Calculated properties

HSE06 on r2SCAN geometries run on amorphous In-Ga oxide (In:Ga = 3:1), O atom (bonded to 3 In and 1 Ga at 2.10 to 2.21 Å) (the higher in coupling of 2 such), defect-free, quenched sample 8 (remark: such values missed their lab check; a learned potential made the glass) finished: quadrupole coupling C_Q of ¹⁷O = 2.12 MHz
ωB97X-D3(BJ) run on the transition state of the gas-phase protolysis Zr(OH)2Cl2 + H2O → Zr(OH)3Cl + HCl, singlet path finished: H-Cl distance (forming bond) = 1.40 Å, H-Cl Mayer bond order (forming bond) = 0.72
HISS run on H interstitial in amorphous In-La-O (In:La = 5:1), averaged across sites (remark: a learned potential made the glass; not checked against measurements) finished: lowest single-hop barrier (charge +1, the proton moves to another O) = 0.70 eV, lowest single-hop barrier (charge -1, H moves among the metals) = 0.60 eV
DFT (r2SCAN) run on CdTe (space group F-43m), in uniaxial strain normal to (100), lateral lattice held finished: true tensile stress (at 1.2% tensile strain) = 0.61 GPa, true tensile stress (at 3% tensile strain) = 1.50 GPa, true tensile stress (at 6% tensile strain) = 2.89 GPa, true tensile stress (at 9% tensile strain) = 4.17 GPa, true tensile stress (at 12% tensile strain) = 5.34 GPa, true tensile stress (at 15% tensile strain) = 6.41 GPa
ωB97X-D3(BJ) run on activated complex in the gas-phase protolytic reaction between Zn(C2H5)2 and H2O2 that yields Zn(C2H5)(OOH) and C2H6, singlet PES finished: H-C distance (forming bond) = 1.38 Å, H-C Mayer bond order (forming bond) = 0.46
DFT (r2SCAN) run on amorphous In-Zn-O with In:Zn = 1:1, In atom (bonded to 5 O; 2.96 Å from the defect) at an O vacancy with one H 2.0 Å away (charge -1; as H on metal; the missing O was bonded to 3 In and 1 Zn; the metals nearest to the vacant site are Zn at 1.5 Å, In at 2.0 Å, In at 2.3 Å, In at 2.8 Å and In at 3.0 Å) (remark: such values missed their lab check, which had only other elements; a learned potential made the glass; it may ionize in a larger cell; metals trap two of the electrons, and in HSE06 such forms are almost never as stable as charge +1) finished: quadrupole coupling C_Q of ¹¹⁵In = -83 MHz, field-gradient asymmetry η = 0.34
hybrid DFT (HSE06) run on low quartz (SiO2), silicon-site phosphorus complexed with silicon-site gallium, charge +1, spin 1/2, about C1 symmetry, nucleus: O with 2 Si at 1.59 to 1.64 Å, 2.59 Å from the atom with the most spin (remark: HSE06, which gave the structure, may spread the hole too far) finished: principal ¹⁷O hyperfine value (smallest in size) = 5.39 MHz, principal ¹⁷O hyperfine value (middle in size) = 5.68 MHz, principal ¹⁷O hyperfine value (largest in size) = -15.1 MHz, core-polarization part of the isotropic ¹⁷O hyperfine coupling = 5.50 MHz
DFT-PBEsol run on Mo (space group Im-3m), chromium atoms randomly occupying molybdenum lattice sites, 6.0 defects per 100 lattice sites, initialized ferromagnetically finished: shortest distance from Cr to the nearest Cr = 2.64 Å, shortest distance from Cr to the nearest Mo = 2.61 Å, shortest distance from Mo to the nearest Mo = 2.62 Å